Calculated properties

compound & system & method & remark & stable charge state q at E$_{F}$ = E$_{V}$ (GaAs) [e] & stable defect charge state at E$_{F}$ = E$_{C}$ of GaAs [e] \\
\hline
V_Ga near the interface of Al$_{2}$O$_{3}$ on Ga-terminated GaAs(001) & depth 0.8 Å into GaAs from interface 1 (top cation-terminated GaAs(001)/Al$_{2}$O$_{3}$ interface), bonded to 2 As and 2 O & TASK & one site in one model; shallow levels aren't counted & -1 & -3 \\
near-interface V_As in a pseudomorphic Al$_{0.25}$Ga$_{0.75}$As/GaAs(001) heterostructure & 6.4 Å into the GaAs from interface 1, site bonded to 4 Ga & HSE06 & one site in one model; shallow levels aren't counted; the defect moves or rebonds away from this site & 1 & -3 \\